DFT results

Within r²SCAN+rVV10, Nb2GaC(0001) [P6_3/mmc] grown on RbLuSe2(0001) [R-3m] (remark: this method failed a lab check: work of separation) is found to have an interface separation energy of 0.39 J m⁻².

NbC(100) [Fm-3m] deposited on B4C(010) [Cm] was studied in r²SCAN+rVV10 with HSE06 band edges (remark: this method failed a lab check: a barrier's change between two metals on one substrate), where its electron injection barrier equals 2.35 eV and its hole injection barrier equals 1.43 eV.